First-principles data

Compound & Case & Method & Remark & Result \\
\hline
Al(Me-amd)Cl adsorbed on Al/Cu-terminated η2-CuAl(001) (axes b < c < a) & Me-amd: N,N'-dimethylacetamidinate & rev-vdW-DF2 & - & Bader charge on the adsorbate (net) -1.05 e; Δφ on adsorption at 1.23 nm² per adsorbate 0.03 eV; highest unscaled harmonic adsorbate frequency ω_max 3012 cm⁻¹ \\
monoclinic ZrO2 & substitutional silver on the zirconium site, net spin moment: 0 μB for charge -1, 1 μB for charge -2 & HISS & - & mass-weighted displacement ΔQ between charge states -1 and -2 3.19 amu^½ Å; max. atomic displacement, -1/-2 0.26 angstrom \\
HfO2/SiO2 on strained Si0.75Ge0.25(001) lattice-matched in plane to Si & Si atom (bonded to 1 H at 1.49 Å, 2 Si at 2.35 Å and 1 Ge at 2.40 Å; bonded to the added H; 1.5 Å into the Si0.75Ge0.25 from the Si0.75Ge0.25/SiO2 interface at the channel's upper face) at a Si vacancy with added H (charge -1; 2.6 Å into the Si0.75Ge0.25 from the Si0.75Ge0.25/SiO2 interface at the channel's upper face) in a stack & HSE06 ΔSCF & atoms' shifts narrowly missed their lab check; one small model of the interface; the alloy is an ordered stand-in; the frozen core made Si's shifts 12% too large in test molecules & Si 2p binding energy shift referenced to the average in the interior of defect-free Si0.75Ge0.25 -0.37 eV \\
a-InGaZnO (In:Ga:Zn = 2:1:3) & O atom (bonded to 1 Ga and 4 Zn; 2.95 Å from the defect) at an O vacancy (charge +2; the missing O was bonded to 1 In, 1 Ga and 2 Zn; nearest metals Zn at 2.1 Å, Zn at 2.3 Å, In at 2.4 Å, Ga at 2.4 Å and Zn at 3.3 Å) & DFT (r2SCAN) & such values missed their lab check; a learned potential made the glass & ¹⁷O quadrupolar coupling constant C_Q -1.37 MHz; quadrupolar asymmetry 0.80 \\
AlN(10-10) with NH2 and H coadsorbed on all surface Al and N sites, respectively (one per site) & reaction N-AlMeCl* + NH2 → N-AlCl(NH2)* + Me (ligand's substitution by a radical; following N-H* + AlMe2Cl → N-AlMeCl* + CH4; the grafted Al is bonded to one N and one NH2 of the surface), calculated in a cell of 0.93 square nanometers & transition-state theory on r2SCAN+rVV10 & not checked against measurements & log10 of the gas-surface reaction rate per available site (s⁻¹) at a reactant partial pressure of 1 Torr and 100 °C -7.8; log10 of the gas-surface reaction rate per available site (s⁻¹) at a reactant partial pressure of 1 Torr and 200 °C -5.6; log10 of the gas-surface reaction rate per available site (s⁻¹) at a reactant partial pressure of 1 Torr and 300 °C -4.2; log10 of the gas-surface reaction rate per available site (s⁻¹) at a reactant partial pressure of 1 Torr and 400 °C -3.1; log10(k/s⁻¹) from the adsorbed state at 100 °C -2.2; log10(k/s⁻¹) from the adsorbed state at 200 °C 0.4 \\
anosovite-type Ta3N5 & substitutional selenium on the nitrogen site, 8f site, CN = 3 (Ta), mean bond length 2.01 Å, elemental-referenced Δμ_Se = -0.68 eV and Δμ_N = -1.02 eV & r2SCAN with HSE06 band edges & not checked against measurements & formation energy at the VBM for charge state +4 -1.68 eV; formation energy at the VBM for charge state +3 -1.57 eV; formation energy at the VBM for charge state +2 -0.22 eV; formation energy at the VBM for charge state +1 0.40 eV; formation energy (EF = Eg/2) 1.54 eV \\
bare Rh(111) surface & C atom (in C5H7O2; bonded to O and 2 C, and to Rh of the surface; one of 2 alike) of the adsorbed product of the step Cu(acac)2 → Cu(acac)* + acac*, surface concentration Γ = 1.01 nm⁻² & r2SCAN on r2SCAN+rVV10 geometries & the product may have lower forms & Q_Bader of C (ground state) 0.50 e; final-state Bader charge of C, including the core-hole charge -0.49 e; Bader electrons gained by the adsorbate upon core-hole creation (overestimates the charge transfer) 0.99; range of initial-state C 1s core-level shifts among like atoms (max − min) 0.34 eV \\
reaction Cu(hfac)(vtms)* → Cu(hfac)* + vtms* on Al-terminated θ-CuAl2(001) precovered with 21.9 Cu per nm² & 1.83 nm² cell, hfac: hexafluoroacetylacetonate, vtms: vinyltrimethylsilane, SiC5H12 & optB88-vdW//rev-vdW-DF2 & the same calculation in rev-vdW-DF2 missed its lab check on clean surfaces' barriers; the surface itself rearranges; counts from the reactant's rearranged layer; the layer is metastable & transition-state energy referenced to the vapor-phase reactant -2.13 eV \\